Simulation summary

We ran DFT (PBEsol) on orthorhombic WMoRuCu intermetallic [Pmm2] (under 5 GPa) and found that its mean atomic volume is 14 Å3/atom.
When tetragonal ZrIr2Au intermetallic [P4/mmm] is calculated with r2SCAN meta-GGA, the mean atomic volume is 16 Å3/atom.
We ran rVV10 on monoclinic C6H6IP [P21/m] (-1.6% [010] uniaxial strain) and found that its mean atomic volume is 13 Å3/atom.
We ran r²SCAN-L on tetragonal CaPt2ZnGa intermetallic [P4/nmm] and found that its mean atomic volume is 19 Å3/atom.
We ran PET-OMAD-S (machine-learned potential) on orthorhombic AlInPSb [Pmmm] and found that its mean atomic volume is 21 Å3/atom.
We ran DFT-LDA on tetragonal Ca2Ni4AgBi3 intermetallic [P-4m2] and found that its mean atomic volume is 19 Å3/atom.
We ran PET-OMat-S (machine-learned potential) on AuAg2Se2 [C2/m] (remark: doubtful: it relaxed to a cell whose proportions differ from the given one's by over 8%) and found that its mean atomic volume is 27 Å3/atom.
When orthorhombic magnesium aluminum selenide MgAl2Se4 [Ima2] (Ima2 site ordering) is calculated with DFT (PBEsol), the mean atomic volume is 25 Å3/atom.
We ran HISS on trigonal La2Au6Al intermetallic [P-3m1] and found that its mean atomic volume is 22 Å3/atom.
We ran DFT (PBEsol) on tetragonal copper cobalt lead selenide Cu2CoPbSe4 [I-42m] and found that its mean atomic volume is 22 Å3/atom.
When trigonal Cr2Fe intermetallic [P-3m1] is calculated with DFT (PBEsol), the mean atomic volume is 11 Å3/atom.
We ran r²SCAN+D3(BJ) on trigonal La2CI2 [P-3m1] and found that its mean atomic volume is 32 Å3/atom.
When Y3RuSn3Ge2 [P-62m] (+0.75% uniaxial strain along [1-100]) is calculated with r2SCAN meta-GGA, the mean atomic volume is 22 Å3/atom.
We ran r²SCAN+rVV10 on monoclinic hafnium titanium platinum selenide Hf2TiPtSe8 [P2/m] (under 2 GPa) and found that its mean atomic volume is 22 Å3/atom.
When monoclinic V10CuAu intermetallic [C2/m] is calculated with DFT (PBEsol), the mean atomic volume is 13 Å3/atom.
We ran HSE06+D3 on trigonal ordered InTe0.5Se0.5 [P3m1] and found that its mean atomic volume is 33 Å3/atom.
We ran r2SCAN meta-GGA on tetragonal barium strontium titanium oxide Ba3Sr5Ti8O24 [P4/mmm] (ε_biax = +3% in the (110) plane) and found that its mean atomic volume is 13 Å3/atom.
When orthorhombic AlIn4P4Sb [Imm2] (under 4 GPa) is calculated with CHGNet 0.3.0 (machine-learned potential), the mean atomic volume is 25 Å3/atom.
When monoclinic Pb4AtI7 [Cm] is calculated with rVV10, the mean atomic volume is 43 Å3/atom.
When orthorhombic Co5Ni3Pd2 intermetallic [Amm2] is calculated with SevenNet-0 (machine-learned potential), the mean atomic volume is 12 Å3/atom.
When hexagonal magnesium lanthanum zinc phosphide Mg2LaZnP3 [P63/mmc] is calculated with DFT (PBEsol), the mean atomic volume is 22 Å3/atom.
We ran SevenNet-l3i5 (machine-learned potential) on rhombohedral tungsten titanium tantalum carbide W2TiTa2C5 [R3m] and found that its mean atomic volume is 11 Å3/atom.
When InSnSb [F-43m] is calculated with r²SCAN+D3(BJ), the mean atomic volume is 30 Å3/atom.
When orthorhombic Rb2Cs2TeSe [Aem2] is calculated with r2SCAN meta-GGA, the mean atomic volume is 51 Å3/atom.
When orthorhombic Y8C2BiPb3 [Amm2] is calculated with DFT (PBEsol), the mean atomic volume is 26 Å3/atom.
We ran SOGGA on Ti3HfC3 [Cmcm] and found that its mean atomic volume is 12 Å3/atom.
When tetragonal ordered Sn0.625Ge0.375O [P4mm] (P4mm-ordered, unlike-pair fraction 33%) is calculated with r²SCAN+rVV10, the mean atomic volume is 16 Å3/atom.
When rhombohedral ordered AlP0.75As0.25 [R3m] is calculated with GFN1-xTB (tight binding), the mean atomic volume is 21 Å3/atom.
We ran r2SCAN meta-GGA on monoclinic tungsten chromium oxide W3CrO12 [Cm] (under 15 GPa) and found that its mean atomic volume is 13 Å3/atom.
We ran r2SCAN meta-GGA on trigonal hafnium palladium silicide Hf2Pd3Si4 [P-3m1] and found that its mean atomic volume is 18 Å3/atom.
When orthorhombic MnCoNi14 intermetallic [Amm2] is calculated with PET-OMat-S (machine-learned potential), the mean atomic volume is 11 Å3/atom.
We ran DFT-LDA on Bi2AlSbTe6 [Pm] and found that its mean atomic volume is 31 Å3/atom.